a free-standing (-111) film of 5 cation layers cut from monoclinic (P21/c) Hf0.5Zr0.5O2, Hf and Zr in alternate planes, with 4 HF taken up on each face per 44 Å² cell
functional: LDA on r2SCAN+rVV10 geometries
remark: not checked against measurements; sensitive to the arrangement of H
absolute electrostatic potential energy difference between the vacuum regions on either side of the slab: 0.11 eV

unsupported (001) nanosheet comprising 6 cationic layers of t-HfO2 (P42/nmc), indexed on a 3.6 × 3.6 × 5.2 Å cell, with 1 NH3 taken up on each face per 25 Å² cell
functional: PBEsol on r2SCAN+rVV10 geometries
remark: not checked against measurements; the film left that phase as it relaxed, and what it became depends on the search; sensitive to the arrangement of H
absolute electrostatic potential energy difference between the vacuum regions on either side of the slab: 0.01 eV

a free-standing (110) film of 8 cation layers cut from polar orthorhombic (Pca21) ZrO2, polar axis c, with 1 H2O taken up on each face per 37 Å² cell
functional: r2SCAN on r2SCAN+rVV10 geometries
remark: not checked against measurements; sensitive to the arrangement of H
absolute electrostatic potential energy difference between the vacuum regions on either side of the slab: 0.01 eV